YCu2GaO4 [P-3m1] was studied in GW (G0W0@PBE), where its computed direct band gap equals 2.212 eV.
Within PBEsol, trigonal ScInAlN3 [P3m1, #156] is found to have a computed direct band gap of 2.181 eV.
tetragonal CdHg4Se5 [I-4m2, #119] was studied in PET-OMat-S (machine-learned potential), where its mean atomic volume equals 30.6 Å³/atom.
monoclinic TiPtSi2 [Pm, #6] (uniaxial strain ε = +2% along [100]) was studied in PBEsol, where its mean atomic volume equals 15.2 Å³/atom.
hexagonal RuSi [P63/mmc, #194] (starting model isostructural with NiAs) was studied in rSCAN (remark: doubtful: it includes the strain energy of another functional's geometry), where its energy per atom referenced to the P213 structure equals 248.8 meV per atom.
SnGe4SSe4 [C2/m] (+1% biaxial strain in the (001) plane) was studied in rev-vdW-DF2, where its strain energy equals 1.590 meV per atom and its mean in-plane normal stress in the tension-positive convention equals 1.097 GPa.
monoclinic Ba2SrTi3O9 [Pm, #6] was studied in MACE-MPA-0 (machine-learned potential), where its formation energy per atom equals -3.25 eV per atom.
Within PET-MAD-S 1.6 (machine-learned potential), trigonal ZnSiSb2 [P3m1, #156] is found to have a mean atomic volume of 27.8 Å³/atom.
tetragonal SnSi4C5 [I-4, #82] was studied in r2SCAN, where its lowest zone-center optical phonon frequency (negative if imaginary) equals 232.9 cm^-1, its mean high-frequency relative permittivity equals 7.189, its n_avg (long-wavelength limit, mean over directions) equals 2.681 and its ne − no equals 0.012.
Within PBE+SOC, orthorhombic AgCdInSb2 [Cmc21, #36] (-1% biaxial strain parallel to (001)) is found to have a near-Fermi-level density of states (DOS, window half-width ≈ 0.2 eV) of 0.355 states/eV per atom.
Within r²SCAN+D3(BJ), orthorhombic NbMo3Se8 [Pmm2, #25] is found to have a near-Fermi-level density of states (DOS, window half-width ≈ 0.4 eV) of 0.257 states/eV per atom.
Within HSE06@PBE, orthorhombic SiS2 [Ibam, #72] is found to have a computed band-gap energy of 3.71 eV.
Within PBE, rhombohedral CdZnW2O6 [R3, #146] is found to have a near-Fermi-level density of states (DOS, window half-width ≈ 0.2 eV) of 0.455 states/eV per atom.
cubic Li2S was studied in HSE06@PBE, where its computed direct band gap equals 5.238 eV.
Within HSE06@PBE, YGa2AlN4 [Cm] is found to have a computed band-gap energy of 2.79 eV.
Within r2SCAN, CdZn3SSe3 [R3m] (-1% uniaxial strain along [1-100]) is found to have a conduction-band effective mass of 0.13 m0.
Within B3LYP, NaMnO2 [P-1] (-3% biaxial strain in the (001) plane) is found to have a magnetization M of 0.00 μ_B/atom.
Within LDA, trigonal CoAl2 [P-3m1, #164] is found to have a near-Fermi-level density of states (DOS, window half-width ≈ 0.2 eV) of 0.697 states/eV per atom, a mean carrier speed at the Fermi energy of 4.013 10⁵ m/s and a highest spin moment of any atom of 0.105 μB.
Within MACE-MPA-0 (machine-learned potential), monoclinic In2GaAlS6 [Cm, #8] is found to have a formation energy per atom of -0.66 eV per atom.
ZrMoN2 [P-3m1] was studied in PBEsol, where its lowest zone-center optical phonon frequency (negative if imaginary) equals 179.2 cm^-1.
Within PBE, tetragonal GaAlSb2 [P-4m2, #115] is found to have a computed direct band gap of 0.343 eV.
Within PBEsol, hexagonal BeSc2P2Te [P-6m2, #187] is found to have a mean atomic volume of 23.4 Å³/atom.
rhombohedral Sc2AlGaO6 [R3, #146] (-1.2% biaxial strain parallel to (0001)) was studied in PBEsol, where its strain energy equals 4.324 meV per atom and its mean in-plane normal stress in the tension-positive convention equals -5.379 GPa.
rhombohedral CdZn4S5 [R3m, #160] was studied in PBEsol, where its mean atomic volume equals 20.3 Å³/atom.